Compound	Symmetry	System	Method	Result
WSCl4	P-1	-	r²SCAN+rVV10	calculated band gap 1.98 eV
orthorhombic CTe₂	Ibam, orthorhombic	at a pressure of 6 GPa	r²SCAN+D3(BJ)	density 6.906 g/cm³; mean distance to the nearest neighbour 2.166 Å; mean distance from the Te site to its first shell of neighbours 2.166 Å
δ-TiH₂	Fm3̄m, cubic	-	PET-MAD-S 1.6 (machine-learned potential)	lowest optical phonon at the zone centre (negative if imaginary) 1151 cm⁻¹
tetragonal Ba₂NiP₂	I4/mmm, tetragonal	at a pressure of 3 GPa	PBEsol	spin polarisation near the Fermi level -9.03 %; largest spin moment on one atom 0.296 μB